First-principles data

Task: estimate the r²SCAN result for antifluorite lithium oxide (+1% equibiaxial strain in (111)).
Answer: energy relative to the unstrained cell -0.014 meV/atom and mean in-plane stress, positive in tension 1.315 GPa

Q: What does rSCAN give for V3Te4 (P63/m) (remark: doubtful: it includes the strain energy of another functional's geometry)?
A: The formation energy is -0.34 eV/atom.

Q: What does PBE give for Fe3Co2Pt (P2/m)?
A: The density of states within about 0.2 eV of the Fermi level is 0.747 states/eV per atom, the spin polarisation near the Fermi level is -53.82 % and the largest spin moment on one atom is 2.746 μB.

Task: estimate the PBEsol result for Fe2Pt3Ni (P2/m) (+3% shear strain between [001] and [010]).
Answer: net magnetic moment 1.30 μB/atom

Q: What does PBE give for In3GaO6 (R3) (+2.4% equibiaxial strain in (0001))?
A: The strain normal to the (0001) plane is -2.087 %.

Q: What does GLLB-SC give for a freestanding sheet of WMoO6 (isotropic in-plane strain of +1%)?
A: The mean electron effective mass is 0.68 m_e.

Q: What does HSE06@PBE give for Cs4HfSnCl12 (R-3m)?
A: The calculated smallest direct gap is 4.346 eV.

Q: What does PBEsol give for InGa2AlP4 (Pm) (+1.5% equibiaxial strain in (010))?
A: The volume is 22.2 Å³/atom.

Q: What does LAK give for In2GaAlAs4 (P3m1)?
A: The volume is 26.8 Å³/atom.

Q: What does PBE give for Al2NP (R3m) (+0.75% equibiaxial strain in (0001)) (remark: without LO-TO splitting)?
A: The highest zone-center phonon frequency is 630 cm-1.

Q: What does PBE give for Ba2ZrHfO6 (Fm-3m)?
A: The formation energy is -3.34 eV/atom.

Task: estimate the PET-OMat-S (machine-learned potential) result for Ga6PAs2Sb3 (Pm).
Answer: volume 26.3 Å³/atom

Task: estimate the PBEsol result for Sn2Cu5Te7 (C2) (-2% [001] uniaxial strain).
Answer: longest distance from Cu to its first shell of neighbours 2.539 Å and mean transverse strain 0.764 %

Task: estimate the GLLB-SC result for In2AlP2As (Imm2) (-3% uniaxial strain along [010]).
Answer: hole mass (harmonic mean over directions) 0.253 m_e

Q: What does r2SCAN+rVV10 give for Mg2SnSiN4 (I-4) (+1.5% biaxial strain in the (100) plane, other dimensions held)?
A: The calculated smallest direct gap is 2.554 eV.

Task: estimate the GLLB-SC result for rock-salt CaO (Fm-3m).
Answer: hole mass (harmonic mean over directions) 1.136 m_e